triclinic Bi4Ta2O11 [P-1, no. 2]; r2SCAN meta-GGA; ΔHf -2.10 eV/atom
tetragonal Li3CuO3 [P42/mnm, no. 136]; r2SCAN+U; B0 86 GPa
orthorhombic MgHf2Al5 [Pbam, no. 55]; r2SCAN meta-GGA; average vacancy-set energy 0.96 eV
Ta3AlC2 MAX phase; DFT-LDA; shear modulus of elasticity 172 GPa; elastic modulus 419 GPa